{"formula": "a Si vacancy with added 3 H near the interface of SiO2 on the polar faces of 4H-SiC", "case": "3.2 Å into the 4H-SiC from interface 1, the Si face, (0001), of 4H-SiC against SiO2", "xc": "hybrid DFT (HSE06)", "remark": "one site in one model; this method missed its lab check", "transition level above valence band of 4H-SiC (0/-1) [eV]": 1.39}